Simulation summary

Within optB88-vdW on rev-vdW-DF2 geometries, an ordered monolayer of the carboxylic acid C12H22O2 (R-COOH → RCOO* + ½ H2, R = undec-10-enyl) on bare Cu(111) surface (3.64 molecules per nm², 1 per cell) (remark: not checked against measurements; noisy by about 0.05 eV) is found to have a substrate workfunction (WF) before SAM deposition of 5.08 eV.

An ordered monolayer of the carboxylic acid C12H24O2 (R-COOH → RCOO* + ½ H2, R = undecyl) on bare Mo(110) (4.09 molecules per nm², 2 per cell) was studied in BEEF-vdW on rev-vdW-DF2 geometries (remark: not checked against measurements), where its substrate workfunction (WF) before SAM deposition equals 4.80 eV.

Within optB88-vdW on rev-vdW-DF2 geometries, an ordered monolayer of the phosphonic acid C4H11O3P (R-PO(OH)2 → RPO3H* + ½ H2, R = butyl) on bare W(110) surface (3.54 molecules per nm², 1 per cell) (remark: not checked against measurements; noisy by about 0.05 eV) is found to have a substrate workfunction (WF) before SAM deposition of 5.06 eV.